a near-interfacial silicon vacancy in a SiO2/Si0.75Ge0.25 heterostructure ((001) orientation, Si0.75Ge0.25 strained in plane to match silicon) (distance into Si0.75Ge0.25 from interface 1: 3.5 Å, first coordination shell of 1 Ge and 3 Si) was studied in TASK (remark: one site in one model; a nearby site is lower; a lower state of another sort isn't counted; includes a wider rearrangement of the stack; not converged with the cell's size; the same calculation in HSE06 missed its lab check), where its (0/-1) charge transition level above the VBM of Si0.75Ge0.25 equals 0.31 eV and its (-1/-2) charge transition level above the VBM of Si0.75Ge0.25 equals 0.38 eV.
N on Si's site near the interface of pseudomorphic Si0.75Ge0.25 on Si(001) (7.2 Å on the silicon side of interface no. 1) was studied in r²SCAN (remark: one site in one model; one charge is only metastable; the same calculation in HSE06 missed its lab check), where its (+1/0) charge transition level above the VBM of Si0.75Ge0.25 equals -0.08 eV.